OFR2 predicts that Cs₂TeSOF₄ in Cm has a mean electron effective mass of 1.02 electron masses.
DFT (PBEsol) gives AgInC₄P₂N₂ in Cmm2 a mean electron effective mass of 1.44 electron masses.